Simulation summary

Q: What does PBEsol on HSE06+D3(BJ) geometries give for the model's 126 B atoms bonded to three N in the h-BN in a stack of h-BN on monolayer MoS2 (remark: atoms' shifts narrowly missed their lab check; one small model of the interface)?
A: The mean initial-state B 1s binding-energy shift (relative to the mean line inside the h-BN) is 0.00 eV, the lowest initial-state B 1s binding-energy shift (relative to the mean line inside the h-BN) is -0.02 eV and the highest initial-state B 1s binding-energy shift (relative to the mean line inside the h-BN) is 0.02 eV.